Calculations on the neutral point defect Fe_Ni (site 3 of 3) in FePd2Ni5 in Pbam, no. 55 (vs. pure elements, 32 atoms/cell) with r²SCAN yield a ΔEf of -0.11 eV.
With PET-OMAD-S (machine-learned potential), we obtain for the neutral point defect V_Pt (next to 4 In, 6 Pd and 2 Pt) in PtPdIn in C2/m, no. 12 (vs. pure elements, 36 atoms/cell) a ΔEf of 0.92 eV.
With HSE06, we obtain for the neutral point defect V_Cu in Ag2CuSn in P4/mmm, no. 123 (vs. pure elements, 32 atoms/cell) (remark: doubtful: it includes the strain energy of another functional's geometry) a ΔEf of 0.29 eV.
Calculations on a neutral O vacancy (site 2 of 4) in ZnSnO3 in Pnc2 (40-atom cell, from the pure elements) with LDA (remark: doubtful: it includes the strain energy of another functional's geometry) yield a ΔEf of 3.79 eV.